Simulation summary

1. amorphous oxide with a metal composition of In:Ga:Zn = 4:1:1, H atom (neighbours In at 1.93 Å (which has 5 O), In at 2.08 Å (5 O); nearest O at 2.81 and 2.84 Å) at an O vacancy holding one H (charge +1; as H on metal; the missing O was bonded to 4 In; nearest metals In at 2.1 Å, In at 2.2 Å, In at 2.3 Å, In at 2.8 Å and In at 3.8 Å): HSE06 on r2SCAN geometries (remark: such values missed their lab check, which had only other elements; a learned potential made the glass) electric quadrupole coupling constant C_Q of the ²H nucleus 0.050 MHz, η_Q 0.14
2. indium zinc oxide (amorphous, 2 In per 1 Zn), H atom (neighbours In at 1.83 Å (which has 4 O), In at 1.91 Å (5 O); nearest O at 2.88 and 2.95 Å) at an O vacancy holding one H (charge -1; as H on metal; the missing O was bonded to 3 In; nearest metals In at 1.8 Å, In at 2.0 Å, In at 3.0 Å, In at 3.5 Å and Zn at 3.5 Å): r²SCAN (remark: such values missed their lab check, which had only other elements; a learned potential made the glass; it may ionize in a larger cell; metals trap two of the electrons, and in HSE06 such forms are almost never as stable as charge +1; includes a lasting rearrangement of the glass) electric quadrupole coupling constant C_Q of the ²H nucleus 0.077 MHz, η_Q 0.05